* Co2AgAl (P-6m2, #187), (11-20) surface plane, 5.3 Å thin film: DFT-r2SCAN density of electronic states g(E) within roughly 0.2 eV on either side of the Fermi level 0.562 states/eV per atom, spin polarization near the Fermi level -30.67 %, largest local magnetic moment (spin contribution) 1.835 μ_B
* AuCuSeS3 (P21/m), (001) surface, 22.9 Å film: HSE03+SOC ionisation energy 5.55 eV
* Sc4ZrTi3Co8 (Pm-3m, #221): DFT-r2SCAN (remark: doubtful) ΔE_f -0.36 eV atom⁻¹
* LiLuC2O6 (R-3, #148), lutetium-site titanium, substituted fraction x = 1/4: HSE12 theoretical electronic gap between occupied and empty levels 4.069 eV, net spin magnetisation per cell 1 μ_B, largest local magnetic moment (spin contribution) 0.911 μ_B
* YPdAu4 (R3m, #160), gold-site indium (6-fold site), substituted fraction x = 1/16: DFT-r2SCAN lattice constant a 5.487 Å, c-axis lattice parameter 13.25 Å, average nearest-neighbor distance at the 6-coordinate dopant site 2.708 Å, change in average atomic volume 0.789 %
* SrAuBi (P-6m2), (11-20) surface, 9.5 Å film: DFT-r2SCAN density of electronic states g(E) within roughly 0.2 eV on either side of the Fermi level 0.252 states/eV per atom
* ZnIn2SiO6 (R-3, #148), silicon-site tin, substituted fraction x = 1/4: DFT-HSE06 theoretical largest E_g near the Fermi energy 3.097 eV, theoretical electronic gap between occupied and empty levels 3.097 eV
* Ti2SiAs3 (P-4m2, #115): DFT-HSE06 density of electronic states g(E) within roughly 0.4 eV on either side of the Fermi level 0.262 states/eV per atom
* Pd8CuAuIn6 (I4/mmm, #139): DFT-PBEsol theoretical bandgap 0.00 eV
* IrGe4 (P3121, #152), iridium-site zirconium, substituted fraction x = 1/6: DFT-r2SCAN energy of substitution 2.04 eV
* TiNbMn4 (P-3m1): AM05 (remark: doubtful: it includes the strain energy of another functional's geometry) ΔE_f -0.26 eV atom⁻¹
* LaTa2Ru3 (P4/mmm), (110) surface, 8.9 Å film: DFT-HSE06 work function 3.75 eV
* Na3Ca2TaO6 (Fddd): DFT (LDA) theoretical largest E_g near the Fermi energy 4.215 eV, theoretical electronic gap between occupied and empty levels 4.215 eV
* Ti2CuAl3 (P3m1, #156), copper-site platinum, substituted fraction x = 1/4: DFT-r2SCAN energy of substitution -1.89 eV
* YSeF (P4/nmm, #129), neutral yttrium monovacancy, 24-site supercell: DFT-r2SCAN maximum change in position of a host atom 0.236 Å
* CaScNi2Al4 (Amm2, #38), (010) surface plane, 10.0 Å thin film: DFT-HSE06 (remark: doubtful: it includes the strain energy of another functional's geometry) surface formation energy 1.59 J m-2